formula  space group  case  method  remark  result
Ge2 S1 Se1 Sn2 Te2  Pm, No. 6  -  rev-vdW-DF2  -  theoretical energy gap 0.30 eV
MgZnC  P4/nmm  1 + 1 superlattice  LDA  doubtful: the cell is unstable against strain in DFT  incompressibility 131 GPa
Mo3 S4 Se4 W1  Pm, No. 6  -  LDA  doubtful: it includes the strain energy of another functional's geometry  enthalpy of formation -0.90 eV/atom
discandium carbide  P3̄m1, No. 164  -  PET-OMAD-S (machine-learned potential)  -  enthalpy of formation -0.47 eV/atom
Au2 Cu1 La1  Cmcm, No. 63  -  WC  doubtful: it includes the strain energy of another functional's geometry  enthalpy of formation -0.47 eV/atom
Mn1 Se1 Te1  -  ultrathin sheet, two monolayers in the same orientation, selenium above selenium  rVV10  doubtful  work function 4.67 eV
Co2 Ni1  Pnma, No. 62  -  PBEsol  -  enthalpy of formation 0.00 eV/atom
germanium phosphide  -  ultrathin sheet, bilayer, one layer rotated by 180°, P directly above Ge  LDA  doubtful: the gap is so narrow that the bands may be crossed or inverted  theoretical direct band gap 1.304 eV
LaScPd2In2  P-3m1  -  PET-OMAD-S (machine-learned potential)  -  average volume per atom 21.6 Å³/atom
B1 C2 Mo1 W1  Imm2, No. 44  superlattice with a 1 + 1 repeat  PBEsol  -  average volume per atom 9.2 Å³/atom
Ba1 Ge2 Ni2 Si2 Sr1 Zn2  C222, No. 21  superlattice with a 1 + 1 repeat  r2SCAN+rVV10  -  density of electronic states g(E) within roughly 0.4 eV on either side of the Fermi level 0.356 states/eV per atom
Bi1 Co2 In2 Ni2 Sb1  Pm, No. 6  superlattice with a 1 + 1 repeat  PBEsol  -  enthalpy of formation -0.03 eV/atom
MoSi2-type Ti2Zn  I4/mmm  -  SCAN  doubtful: it includes the strain energy of another functional's geometry  enthalpy of formation -0.23 eV/atom
C2 Ta1 Zr1  R3̄m, No. 166  superlattice with a 1 + 1 repeat  r2SCAN+rVV10  -  density of electronic states g(E) within roughly 0.4 eV on either side of the Fermi level 0.260 states/eV per atom
Nb1 Te4 V1  P3̄m1, No. 164  superlattice with a 1 + 1 repeat  LDA (VWN)  -  density of electronic states g(E) within roughly 0.4 eV on either side of the Fermi level 0.772 states/eV per atom; spin polarization near the Fermi level 10.59 %; largest local magnetic moment (spin contribution) 0.677 μB
Al1 Cu2 Ga1 O4  P2/m, No. 10  superlattice with a 1 + 1 repeat  r2SCAN  -  enthalpy of formation -1.89 eV/atom
As1 Gd2 O8 V1  I4̄m2, No. 119  superlattice with a 1 + 1 repeat  PBEsol  doubtful  conduction-band effective mass 4.24 m_0
Cd1 Hg1 S1 Se1  R3m, No. 160  superlattice with a 1 + 1 repeat  PBEsol  -  density of electronic states g(E) within roughly 0.4 eV on either side of the Fermi level 0.387 states/eV per atom
Pb3 Se2 Sn3 Te4  Pm, No. 6  -  HSE06  -  enthalpy of formation -0.41 eV/atom
Cu3 Li1  I4/mmm, No. 139  -  PBEsol  -  enthalpy of formation -0.01 eV/atom
Ni1 Pd1 Pt2 Si2  P3m1, No. 156  -  r2SCAN  -  enthalpy of formation -0.60 eV/atom
Ni2GaSiGe2  P1  -  HISS  -  density of electronic states g(E) within roughly 0.4 eV on either side of the Fermi level 0.181 states/eV per atom
Hf1 Sc6 Zr1  Pm, No. 6  superlattice with a 1 + 1 repeat  PBEsol  -  theoretical energy gap 0.00 eV
Cd1 Hg1 Te2  P4/nmm, No. 129  superlattice with a 2 + 2 repeat  AM05  -  density of electronic states g(E) within roughly 0.4 eV on either side of the Fermi level 0.490 states/eV per atom